* Mg4STe3 [R3m]: HSEsol CBM effective mass 0.24 m_0
* Sc2SbSe [P4/mmm]: DFT-PBEsol intrinsic resistivity at 300 K 32.6 μΩ·cm
* CdHg3O4 [Pm]: rVV10 (remark: doubtful: the cell and its end members may not have kept one structure) formation energy referenced to the Pnma phases of HgO and CdO 34.77 meV per atom
* Ta2CSeTe [Cm]: HSE06+D3(BJ) DOS near EF (about ±0.4 eV) 0.136 states/eV per atom
* CsBeSb [P-6m2]: DFT-r2SCAN (remark: doubtful) CBM effective mass 0.39 m_0
* Li2YScSeS3 [Pm]: DFT-PBEsol enthalpy of formation -1.82 eV/atom
* TaAsO5 [P4/nmm]: vdW-DF2 (remark: doubtful: it includes the strain energy of another functional's geometry) enthalpy of formation -2.04 eV/atom
* L12 NbRu3, -0.8% biaxial strain parallel to (111): DFT-r2SCAN unit-cell parameter a 3.857 Å, density ρ 11.46 g/cm3, mean nearest-neighbour distance 2.716 Å, minimum first-shell coordination distance d_min of Nb 2.716 Å, maximum distance from Nb to its first-shell neighbors 2.739 Å, lattice strain perpendicular to the (111) planes 0.499 %